Simulation summary

r²SCAN+rVV10//rev-vdW-DF2 predicts that the reaction CO2* → CO* + O* on Si-terminated tetragonal WSi2(112) (remark: not checked against measurements; the surface itself rearranges) has a ΔEr (each adsorbed species calculated separately) of -0.04 eV.